First-principles data

ZnTeMoO6 (space group P2_12_12), nanosheet, 1 layer thick; r2SCAN+rVV10; formation energy: -1.66 eV/atom
NaSi5Ge (space group Cmc2_1); MACE-MPA-0 (machine-learned potential) (remark: doubtful: it relaxed to a cell whose proportions differ from the given one's by over 8%); formation energy: 0.01 eV/atom